First-principles data

We ran DFT (r2SCAN) on the H_i defect in Ti2GeSi3 (space group Pmmn) and found that its interstitial hydrogen binding energy is -1.13 eV, its effective volume of one added hydrogen atom is 5.5 Å3 and its change in total cell magnetisation on addition of one hydrogen atom is 0.00 Bohr magnetons.
When interstitial H in Zn2Sn2As3N (space group C2) is calculated with DFT (r2SCAN), the interstitial hydrogen binding energy is -0.33 eV, the effective volume of one added hydrogen atom is 20.5 Å3 and the change in total cell magnetisation on addition of one hydrogen atom is 0.00 Bohr magnetons.